DFT results

We ran MACE-MPA-0+D3(BJ) (machine-learned potential) on the (110) surface of orthorhombic tridymite (SiO2) (C2221) (13.1 Å film) and found that its surface energy is 1.84 J/m². Experimentally, SiO2 (amorphous) has a mean surface energy of 0.26 J/m² (296 K, total surface energy (enthalpy), heat of solution).
When the (0001) facet of Pt₂Ga₃ (P-3m1) (10.4 Å thick film) is calculated with PET-MAD-S 1.6 (machine-learned potential), the surface energy is 1.24 J/m².
When the (11-20) surface of TaNbC2 (P-6m2) (4.5 Å film) is calculated with r2SCAN (remark: doubtful: it includes the strain energy of another functional's geometry), the surface energy is 2.68 J/m².
When the (100) surface of WMoN2 (Imm2) (8.6 Å film) is calculated with r2SCAN (remark: doubtful: it includes the strain energy of another functional's geometry), the surface energy is 1.96 J/m².
When the (10-10) facet of NiAg (R-3m) (4.7 Å thick film) is calculated with EAM (force field), the surface energy is 1.16 J/m².
When the (001) surface of Mn2SiGe (P21) (4.6 Å film) is calculated with r2SCAN (remark: doubtful: it includes the strain energy of another functional's geometry), the surface energy is 1.24 J/m².
When the (11-20) surface of wurtzite CdO (P63mc) (7.3 Å film) is calculated with PBEsol, the surface energy is 0.85 J/m². Experiment gives CdO (Fm-3m) a mean surface energy of 0.5 J/m² (rough surface enthalpy from heat of dissolution of powder, heat of solution calorimetry).
When the (110) facet of KNaSe (F-43m) (10.3 Å thick film) is calculated with PBEsol, the surface energy is 0.23 J/m².
When the (10-10) surface of HfCoGa (P-62m) (17.9 Å film) is calculated with PET-OMat-S (machine-learned potential), the surface energy is 1.96 J/m².
When the (110) facet of NbRu₂Al (P4/mmm) (8.8 Å thick film) is calculated with LDA (remark: doubtful: it includes the strain energy of another functional's geometry), the surface energy is 2.63 J/m².
When the (11-20) facet of ordered CuGa₀.₅Al₀.₅O₂ (P-3m1) (4.4 Å thick film) is calculated with SevenNet-l3i5 (machine-learned potential), the surface energy is 1.09 J/m².
When the (001) facet of B1 PbSe (12.5 Å thick film) is calculated with r2SCAN, the surface energy is 0.21 J/m².